Simulation summary

formula & space group & system & theory & remark & electron affinity (EA) [eV] \\
\hline
Sr3Al2Sn4 & C2/m & (010) surface, 4.5 Å film & v2-sregTM & - & 3.55 \\
(010)-oriented AgBiSe$_{3}$Sr surface & P2$_{1}$/m & 4.2 Å film & HISS+SOC & - & 3.52 \\
(100)-oriented Ag$_{2}$GeMgS$_{4}$ surface & I$\bar{4}$ & 14.1 Å film & PBEsol & - & 4.97 \\
Nb3AsP2 & Fdd2 & (010) surface, 7.1 Å film & PBEsol & - & 4.21 \\
ordered Hf$_{0.75}$Ti$_{0.25}$Se$_{2}$ & - & nanosheet & HISS & - & 5.07 \\
niobyl arsenate (NbAsO$_{5}$) & P4/n & (100) surface, 16.5 Å film & HSE06 & - & 4.81 \\
LaSe2 & Immm & (100) surface, 8.6 Å film & SCAN & - & 3.95 \\
ordered In$_{0.25}$Ga$_{0.75}$Se & - & nanosheet & HSE06 & doubtful & 3.82 \\
(100)-oriented GeHgSe surface & Pmn2$_{1}$ & 9.7 Å film & PBEsol+D3(BJ) & - & 4.31 \\
HfSe$_{4}$Te & C2/m & nanosheet, 2 layers & r2SCAN & - & 4.62 \\
TiSnS4 & P21/c & (001) surface, 6.1 Å film & r²SCAN+SOC & doubtful: the cells may differ in a second way, such as a distortion that only some of them made, so their differences needn't come from the stated change & 4.42 \\
MoAlN2 & P3m1 & (11-20) surface, 6.0 Å film & PBEsol & - & 3.61 \\
Ba2Hf3O8 & C2/m & (110) surface, 11.4 Å film & HSE06 & - & 1.05 \\
TeSe2 & C2/m & sheet, 2 layers & r²SCAN+D3(BJ) & - & 4.01 \\
GaHgITe & - & point defect $\mathrm{Cd_{Ga}}$ in a sheet, 1 in 9 & HSE06 & doubtful & 5.10 \\
InSbSe3 & Cmc21 & sheet, 2 layers & LDA & - & 5.03 \\